Simulation summary

r2SCAN + T-matrix and Boltzmann transport gives cobalt replacing indium in indium gallium zinc oxide [No. 160] (ordered cell, 1 × 10²⁰ defects per cm³, each with charge +1 and 1 unpaired spin, no phonon scattering by free carriers) (remark: this method missed its lab check on dopants that give free carriers; the defect's scattering is probably a little low; leaves out scattering by the defect's spin or reorientation; the change in the bonds probably reaches beyond the atoms calculated; the real, disordered material conducts heat much less well) a mean phonon-defect scattering rate τ⁻¹ at 0.5 THz from the force-constant perturbation VK alone of 0.014 ns⁻¹, a mean phonon-defect scattering rate τ⁻¹ at 1 THz from the force-constant perturbation VK alone of 0.21 ns⁻¹, a mean phonon-defect scattering rate τ⁻¹ at 1.5 THz from the force-constant perturbation VK alone of 1.2 ns⁻¹, a mean phonon-defect scattering rate τ⁻¹ at 2 THz from the force-constant perturbation VK alone of 3.1 ns⁻¹, a mean phonon-defect scattering rate τ⁻¹ at 3 THz from the force-constant perturbation VK alone of 38 ns⁻¹ and a mean phonon-defect scattering rate τ⁻¹ at 4 THz from the force-constant perturbation VK alone of 56 ns⁻¹. PBEsol (partly with r2SCAN force constants) + T-matrix and Boltzmann transport gives rhenium replacing silicon in 3C-silicon carbide [No. 216] (q = +1, S = 2/2, without phonon–carrier scattering, n_def = 1×10²⁰ cm⁻³) (remark: the same calculation in r2SCAN missed its lab check on dopants that give free carriers; the defect's scattering is probably a little low; leaves out scattering by the defect's spin or reorientation) a mean phonon-defect scattering rate τ⁻¹ at 2 THz from the force-constant perturbation VK alone of 0.094 ns⁻¹, a mean phonon-defect scattering rate τ⁻¹ at 3 THz from the force-constant perturbation VK alone of 0.52 ns⁻¹, a mean phonon-defect scattering rate τ⁻¹ at 4 THz from the force-constant perturbation VK alone of 1.8 ns⁻¹, a mean phonon-defect scattering rate τ⁻¹ at 6 THz from the force-constant perturbation VK alone of 15 ns⁻¹, a mean phonon-defect scattering rate τ⁻¹ at 8 THz from the force-constant perturbation VK alone of 100 ns⁻¹ and a mean phonon-defect scattering rate τ⁻¹ at 12 THz from the force-constant perturbation VK alone of 49 ns⁻¹. r2SCAN + T-matrix and Boltzmann transport gives aluminum at an interstitial site in wurtzite zinc oxide [No. 186] (q = +3, defect density 1×10²⁰ cm⁻³, without phonon-carrier scattering) (remark: this method missed its lab check on dopants that give free carriers; the defect's scattering is probably a little low; the longest shear waves are probably too slow; rough, as an atom is too loosely held to be harmonic; its structure depends on the supercell's size) a mean phonon-defect scattering rate τ⁻¹ at 0.5 THz from the force-constant perturbation VK alone of 0.31 ns⁻¹ and a mean phonon-defect scattering rate τ⁻¹ at 1 THz from the force-constant perturbation VK alone of 7.0 ns⁻¹. PBEsol (partly with r2SCAN force constants) + T-matrix and Boltzmann transport gives interstitial N in β-Ga2O3 [C2/m] (neutral, 1 unpaired electron, 1e20 defects/cm³) (remark: the same calculation in r2SCAN missed its lab check; leaves out scattering by the defect's spin or reorientation; the longest shear waves are probably too slow) a mean phonon-defect scattering rate τ⁻¹ at 1 THz from the force-constant perturbation VK alone of 0.28 ns⁻¹.